Calculated properties

Formula & Method & Remark & 200 °C forward rate constant per site at unit coverages, log10(k/s⁻¹) & 300 °C forward rate constant per site at unit coverages, log10(k/s⁻¹) & 400 °C forward rate constant per site at unit coverages, log10(k/s⁻¹) & log10 k_b (s⁻¹ per site, unit coverages) at 300 °C \\
\hline
surface reaction SiH4_ads + Cl_ads → SiH3_ads + HCl_ads on Si-terminated Mo3Si(110) & harmonic transition-state theory on rev-vdW-DF2 & this method missed its lab check on barriers & -0.2 & 2.2 & 3.9 & 9.2 \\